First-principles data

crystal & space group & case & method & remark & mean phonon-defect scattering rate from the force-constant change alone (0.5 THz) [ns⁻¹] & mean phonon-defect scattering rate from the force-constant change alone (1 THz) [ns⁻¹] & mean phonon-defect scattering rate from the force-constant change alone (1.5 THz) [ns⁻¹] & mean phonon-defect scattering rate from the force-constant change alone (2 THz) [ns⁻¹] & mean phonon-defect scattering rate from the force-constant change alone (3 THz) [ns⁻¹] & mean phonon-defect scattering rate from the force-constant change alone (4 THz) [ns⁻¹] \\
\hline
ZnInGaO$_{4}$ (zinc indium gallium oxide) & R3m, no. 160 & point defect Cr$_\text{Zn}$, ordered cell, 1 × 10²⁰ defects per cm³, each with charge +2 and 2 unpaired electrons, no phonon scattering by free carriers & HSE06 (partly with r²SCAN force constants) + T-matrix and Boltzmann transport & the same calculation in r2SCAN missed its lab check on dopants that give free carriers; the defect's scattering is probably a little low; leaves out scattering by the defect's spin or reorientation; the real, disordered material conducts heat much less well & 0.028 & 0.48 & 3.3 & 23 & 56 & 57 \\